According to HSE, a Hf–Zr defect pair (HfLa–ZrLa) in A-lanthanum oxide (ground-state configuration in each charge state) (remark: not checked against measurements) has a transition level above valence band (0/-1) of 5.01 eV, a pressure coefficient of the transition level's height above the valence band (0/-1) of -20 meV/GPa and a pressure coefficient of the transition level's depth below the conduction band (0/-1) of 25 meV/GPa.

At the DD-RSH-CAM level, Cu on Zn's site in MgZn7Se8 (F-43m) (an ordered alloy, on the 4b site with 4 Se neighbours at a mean 2.47 Å) (remark: less sure for a partly filled d or f shell; this method missed its lab check) shows a transition level above valence band (0/-1) of 1.84 eV and a transition level below conduction band (0/-1) of 1.36 eV.